Calculated properties

According to DFT-PBEsol, interstitial Ca in α-quartz germanium(IV) oxide (most stable configuration on the diffusion path) (remark: not checked against measurements) has a relaxation volume for q = +2, E<sub>F</sub> at the VBM of 20.0 Å^3 and a charge-state +2 relaxation volume, Fermi level pinned to the conduction band edge of 30.0 Å^3.
At the DD-r²SCAN level, an As-on-B antisite complexed with a B vacancy in cubic boron monoarsenide (ground-state structure at each charge state q) (remark: not checked against measurements) shows a V<sub>rel</sub> (q = 0) of 13.1 Å^3, a biaxial strain coefficient of the defect formation energy ((001) plane, tensile positive), lowest value over all orientations, charge state 0 of -215 meV/%, an upper bound over defect orientations of the formation energy change per unit tensile biaxial strain in the (001) plane, defect charge 0 of -118 meV/%, a strain derivative of the defect formation energy for uniaxial stress along [110] (tensile strain positive), charge state 0, minimum over defect orientations of -129 meV/% and a maximum ∂E<sub>form</sub>/∂ε over orientations, uniaxial tension along [110] with lateral relaxation, charge state 0 of -20 meV/%.
At the DD-r²SCAN level, a Be substitutional on Ga in zinc-blende gallium(III) antimonide in F-43m (ground-state structure at each charge state q) (remark: not checked against measurements) shows a relaxation volume for q = -1, E<sub>F</sub> at the VBM of -15.7 Å^3, a charge-state -1 relaxation volume, Fermi level pinned to the conduction band edge of -38.9 Å^3, a dE_f/dε_∥ ((001) biaxial strain, tension positive, charge state -1, E<sub>F</sub> = E<sub>VBM</sub>) of 62 meV/% and a formation energy strain slope, uniaxial tension ∥ [110], q = -1, E<sub>F</sub> − E<sub>VBM</sub> = 0 of 30 meV/%.
According to DFT (r2SCAN), Br trapped at a vacancy of Si in RuSi in Pm-3m (Br next to 8 Ru and 6 Si) (remark: rough, from a coarse k-mesh) has a V<sub>rel</sub> of 9.4 Å^3.
At the hybrid DFT (HSE06) level, Ca on Ga's site next to interstitial Li in beta-Ga2O3 in C2/m (in its lowest form at each charge) (remark: not checked against measurements) shows a relaxation volume for q = +1, E<sub>F</sub> at the VBM of 19.3 Å^3 and a charge-state +1 relaxation volume, Fermi level pinned to the conduction band edge of 26.7 Å^3.
According to DD-r²SCAN, Na on Cd's site next to a vacancy of Cd in zinc-blende CdTe in F-43m (in its lowest form at each charge) (remark: not checked against measurements) has a relaxation volume for q = -1, E<sub>F</sub> at the VBM of -17.9 Å^3, a charge-state -1 relaxation volume, Fermi level pinned to the conduction band edge of -31.3 Å^3, a min. slope of formation energy vs. (001) biaxial tensile strain across orientational variants of the defect, q = -1, E<sub>F</sub> = VBM of -3 meV/%, a maximum dE_f/dε over defect orientations for biaxial tensile strain in the (001) plane, q = -1, E<sub>F</sub> at the VBM of 99 meV/%, a lowest slope of formation energy vs. tensile strain among defect orientations, uniaxial stress along [110], charge -1, Fermi level at the valence band maximum of -2 meV/% and a max. dE_f/dε over orientations (uniaxial stress ∥ [110], tensile ε > 0, q = -1, E<sub>F</sub> = E<sub>VBM</sub>) of 83 meV/%.
At the DFT (r2SCAN) level, a Li substitutional on Zn complexed with a N substitutional on Se in zinc-blende ZnSe in F-43m (ground-state structure at each charge state q) (remark: the pair may not be bound; not checked against measurements) shows a relaxation volume for q = -2, E<sub>F</sub> at the VBM of -26.2 Å^3, a charge-state -2 relaxation volume, Fermi level pinned to the conduction band edge of -47.2 Å^3, a dE_f/dε_∥ ((001) biaxial strain, tension positive, charge state -2, E<sub>F</sub> = E<sub>VBM</sub>) of 88 meV/%, a lowest slope of formation energy vs. tensile strain among defect orientations, uniaxial stress along [110], charge -2, Fermi level at the valence band maximum of 39 meV/% and a max. dE_f/dε over orientations (uniaxial stress ∥ [110], tensile ε > 0, q = -2, E<sub>F</sub> = E<sub>VBM</sub>) of 50 meV/%.
At the DFT (r2SCAN) level, a Sn-vacancy complex in face-centered cubic gold (most stable configuration on the diffusion path) (remark: a rival form or path lies close; the same calculation in PBEsol missed its lab check) shows a V<sub>rel</sub> of -3.1 Å^3.
According to DD-r²SCAN, Ca on Al's site next to O on N's site in wurtzite AlN in P63mc (in its lowest form at each charge) (remark: not checked against measurements) has a relaxation volume for q = +1, E<sub>F</sub> at the VBM of 10.3 Å^3, a charge-state +1 relaxation volume, Fermi level pinned to the conduction band edge of 17.3 Å^3, a dE_f/dε_∥ ((001) biaxial strain, tension positive, charge state +1, E<sub>F</sub> = E<sub>VBM</sub>) of -159 meV/%, a lowest slope of formation energy vs. tensile strain among defect orientations, uniaxial stress along [100], charge +1, Fermi level at the valence band maximum of -71 meV/% and a max. dE_f/dε over orientations (uniaxial stress ∥ [100], tensile ε > 0, q = +1, E<sub>F</sub> = E<sub>VBM</sub>) of -32 meV/%.
According to DFT (r2SCAN), a Ga substitutional on In complexed with a Mo substitutional on In in bixbyite diindium trioxide (ground-state structure at each charge state q) (remark: not checked against measurements) has a relaxation volume for q = +2, E<sub>F</sub> at the VBM of -10.0 Å^3 and a charge-state +2 relaxation volume, Fermi level pinned to the conduction band edge of 0.8 Å^3.
At the hybrid DFT (HSE06) level, Ir on Zn's site in wurtzite ZnO in P63mc (in its lowest form at each charge) (remark: not checked against measurements) shows a relaxation volume for q = +1, E<sub>F</sub> at the VBM of 9.2 Å^3, a charge-state +1 relaxation volume, Fermi level pinned to the conduction band edge of 11.8 Å^3, a dE_f/dε_∥ ((001) biaxial strain, tension positive, charge state +1, E<sub>F</sub> = E<sub>VBM</sub>) of -171 meV/%, a lowest slope of formation energy vs. tensile strain among defect orientations, uniaxial stress along [100], charge +1, Fermi level at the valence band maximum of -74 meV/% and a max. dE_f/dε over orientations (uniaxial stress ∥ [100], tensile ε > 0, q = +1, E<sub>F</sub> = E<sub>VBM</sub>) of -35 meV/%.
At the DD-r²SCAN level, a Si-on-C antisite complexed with a C vacancy in 4H-carborundum (ground-state structure at each charge state q) (remark: not checked against measurements) shows a V<sub>rel</sub> (q = 0) of 12.8 Å^3, a formation energy sensitivity to equibiaxial tensile strain in the (001) plane for the defect with charge 0, ∂E<sub>form</sub>/∂ε of -377 meV/%, a strain derivative of the defect formation energy for uniaxial stress along [100] (tensile strain positive), charge state 0, minimum over defect orientations of -221 meV/% and a maximum ∂E<sub>form</sub>/∂ε over orientations, uniaxial tension along [100] with lateral relaxation, charge state 0 of -9 meV/%.
At the DFT (r2SCAN) level, a C substitutional on O complexed with a Sr substitutional on Zr in monoclinic zirconium(IV) oxide in P2<sub>1</sub>/c (ground-state structure at each charge state q) (remark: not checked against measurements) shows a relaxation volume for q = +2, E<sub>F</sub> at the VBM of 14.2 Å^3, a charge-state +2 relaxation volume, Fermi level pinned to the conduction band edge of 14.4 Å^3, a dE_f/dε_∥ ((001) biaxial strain, tension positive, charge state +2, E<sub>F</sub> = E<sub>VBM</sub>) of -149 meV/% and a formation energy strain slope, uniaxial tension ∥ [100], q = +2, E<sub>F</sub> − E<sub>VBM</sub> = 0 of -12 meV/%.
According to DD-r²SCAN, a Be substitutional on Al complexed with an O substitutional on As in B3 aluminium arsenide (ground-state structure at each charge state q) (remark: not checked against measurements) has a V<sub>rel</sub> (q = 0) of -29.5 Å^3, a formation energy sensitivity to equibiaxial tensile strain in the (001) plane for the defect with charge 0, ∂E<sub>form</sub>/∂ε of 151 meV/%, a strain derivative of the defect formation energy for uniaxial stress along [110] (tensile strain positive), charge state 0, minimum over defect orientations of 25 meV/% and a maximum ∂E<sub>form</sub>/∂ε over orientations, uniaxial tension along [110] with lateral relaxation, charge state 0 of 124 meV/%.
According to hybrid DFT (HSE06), interstitial Pt in anatase (titanium(IV) oxide) (most stable configuration on the diffusion path) (remark: not checked against measurements) has a relaxation volume for q = +2, E<sub>F</sub> at the VBM of 10.6 Å^3 and a charge-state +2 relaxation volume, Fermi level pinned to the conduction band edge of 10.2 Å^3.
According to hybrid DFT (HSE06), Al at a substitutional site complexed with Sn at a substitutional site in carbon in Fd-3m (ground-state structure at each charge state q) (remark: the pair may not be bound) has a relaxation volume for q = -1, E<sub>F</sub> at the VBM of 24.6 Å^3, a charge-state -1 relaxation volume, Fermi level pinned to the conduction band edge of 23.7 Å^3, a min. slope of formation energy vs. (001) biaxial tensile strain across orientational variants of the defect, q = -1, E<sub>F</sub> = VBM of -1345 meV/%, a maximum dE_f/dε over defect orientations for biaxial tensile strain in the (001) plane, q = -1, E<sub>F</sub> at the VBM of -1119 meV/%, a lowest slope of formation energy vs. tensile strain among defect orientations, uniaxial stress along [110], charge -1, Fermi level at the valence band maximum of -739 meV/% and a max. dE_f/dε over orientations (uniaxial stress ∥ [110], tensile ε > 0, q = -1, E<sub>F</sub> = E<sub>VBM</sub>) of -461 meV/%.